At the r²SCAN+rVV10 level, the band of the less bonded S-H stretch of hydrogen-bonded SH2 bonded to Zn (the higher in wavenumber of 2 such; one mode per cell) at the reacting site after the step S-H* + SiMe3(NMe2) → S-SiMe3* + HNMe2 on H2S/zb-ZnS(110) (one molecule per top-layer Zn, 1/3 dissociated into SH and H) (1.2 nm² per periodic cell) (remark: not checked against measurements; the product may have lower forms) shows an infrared intensity (per cell, field normal to the surface) of 6.3 km/mol.
At the rev-vdW-DF2 level, the band of the Si-O stretch of O bonded to Hf and Si (one mode per cell) at the reacting site after the step O-H* + Hf(MeCp)2Me(OMe) → O-Hf(MeCp)2(OMe)* + CH4 on α-cristobalite SiO2(101) with a single-silanol density of 4.9 nm⁻² (1.6 nm² per periodic cell) (remark: not checked against measurements; the product may have lower forms) shows an infrared intensity (per cell, field normal to the surface) of 290 km/mol.
At the rev-vdW-DF2 level, the band of the Al-O stretch of OH bonded to two Al (mixed with the bend of OH bonded to two Al; one mode per cell) at the reacting site before the step O-H* + (O)2MoF4* → (O)3MoF3* + HF (earlier: MoF6 binds at O-H and loses F as HF, then the grafted group loses F as HF to another O-H) on hydroxylated α-Al2O3(0001) surface with 15.3 bridging OH groups per nm² (1.4 nm² per periodic cell) (remark: not checked against measurements; less sure, as it couples to atoms that were held) shows an infrared intensity (per cell, field normal to the surface) of 0.0 km/mol.
According to PBEsol, the band of the N-H stretch of weakly hydrogen-bonded NH bonded to two Si (one mode per cell) at the reacting site before the step N-H* + N-HfCl3* → (N)2HfCl2* + HCl (earlier: HfCl4 binds at N-H and loses Cl as HCl) on β-Si3N4(0001) with NH2 and NH coverages of 6.0 and 6.0 nm⁻² (1.5 nm² per periodic cell) (remark: not checked against measurements; rough, from few k-points) has an infrared intensity (per cell, summed over both in-plane directions) of 85 km/mol.
At the rev-vdW-DF2 level, the band of the W-F stretch of F bonded to W (the 2nd highest in wavenumber of 3 such; one mode per cell) at the reacting site before the step O-WF5* + H2O → O-WF4(OH)* + HF (earlier: WF6 binds at O-H and loses F as HF) on amorphous InGaZnO4 with 6.9 OH per nm² (1.2 nm² cell) (remark: not checked against measurements; one small patch, and a learned potential made the glass) shows an infrared intensity (per cell, field normal to the surface) of 20 km/mol.
According to r²SCAN+rVV10, the band of the umbrella of GeH3 bonded to Si (one mode per cell) at the reacting site after the step GeH4(g) → GeH3* + H* (at the two atoms of one dimer (bare Si and bare Sn)) on clean Si(001)-(2×1) surface (2.4 nm² per periodic cell) (remark: not checked against measurements; the product may have lower forms) has an infrared intensity (per cell, field normal to the surface) of 72 km/mol.
According to rev-vdW-DF2, the band of the antisymmetric C-H stretch of CH3 bonded to Pt (6 modes per cell) at the reacting site after the step Pt(MeCp)Me3 → C9H15Pt* + H* (Pt(MeCp)Me3 dissociates at a C-H bond of the ring's methyl) on Ru(0001) with no preadsorbed species (1.0 nm² per periodic cell) (remark: not checked against measurements; the product may have lower forms) has an infrared intensity (per cell, field normal to the surface) of 40 km/mol.
According to PBEsol, the band of the O-H stretch of OH bonded to Hf (one mode per cell) at the reacting site before the step O-H* + InMe3 → O-InMe2* + CH4 on hydroxylated (-111) face of monoclinic-phase HfO2 with singly coordinated OH at 2.3 nm⁻² and bridging OH at 2.3 nm⁻² (1.3 nm² per periodic cell) (remark: not checked against measurements; rough, from few k-points) has an infrared intensity (per cell, summed over both in-plane directions) of 9.7 km/mol.
According to r²SCAN+rVV10, the band of the O-H stretch of weakly hydrogen-bonded OH bonded to two Ir (one mode per cell) at the reacting site after the step Ru(EtCp)2 → C14H17Ru* + H* (Ru(EtCp)2 dissociates at a C-H bond of an ethyl's CH3) on Ir(111), with a quarter layer of O in fcc hollows (2×2) (1.0 nm² per periodic cell) (remark: not checked against measurements; the product may have lower forms) has an infrared intensity (per cell, field normal to the surface) of 7.9 km/mol.
According to PBEsol, the band of the O-H stretch of OH bonded to two Zr (one mode per cell) at the reacting site after the step O-H* + HfCl4 → O-HfCl3* + HCl on ZrO2(-111) (monoclinic, hydroxylated, 4.5 bridging OH/nm²) (1.3 nm² per periodic cell) (remark: not checked against measurements; the product may have lower forms; rough, from few k-points) has an infrared intensity (per cell, summed over both in-plane directions) of 170 km/mol.
According to PBEsol, the band of the antisymmetric Mo-Cl stretch of Cl bonded to Co and Mo (one mode per cell) at the reacting site after the step MoOCl4 → MoOCl3* + Cl* on Co(0001) with no preadsorbed species (0.8 nm² per periodic cell) (remark: not checked against measurements; the product may have lower forms) has an infrared intensity (per cell, field normal to the surface) of 0.0 km/mol.
According to rev-vdW-DF2, the band of the bend of CH bonded to two C and two Mo (the 3rd highest in wavenumber of 3 such; one mode per cell) at the reacting site after the step aniline → NHPh* + H* (aniline dissociates at a bond to H) on Mo(110) with no preadsorbed species (1.1 nm² per periodic cell) (remark: not checked against measurements; the product may have lower forms) has an infrared intensity (per cell, field normal to the surface) of 7.9 km/mol.
According to r²SCAN+rVV10, the band of the symmetric N-C stretch of CH3 bonded to N (mixed with the rock of CH3 bonded to N; 3 modes per cell) at the reacting site after the step O-H* + Hf(NMe2)4 → O-Hf(NMe2)3* + HNMe2 on AlN(10-10) with OH and H coadsorbed one per site on all first-layer Al and N atoms respectively (0.9 nm² per periodic cell) (remark: not checked against measurements; noisy force constants; the product may have lower forms) has an infrared intensity (per cell, field normal to the surface) of 25 km/mol.
At the rev-vdW-DF2 level, the band of the antisymmetric N-C stretch of CH3 bonded to N (one mode per cell) at the reacting site after the step SiMe3(NMe2) → SiMe3* + NMe2* on Al(111) with no preadsorbed species (1.1 nm² per periodic cell) (remark: not checked against measurements; the product may have lower forms) shows an infrared intensity (per cell, field normal to the surface) of 0.0 km/mol.